At the PBE level, hcp Fe in P63/mmc (-1.5% uniaxial strain along [11-20]) (remark: doubtful) shows a theoretical band gap of 0.00 eV. In experiments on unstrained Fe (phase not stated), the band gap is 0 eV (a metal, no gap).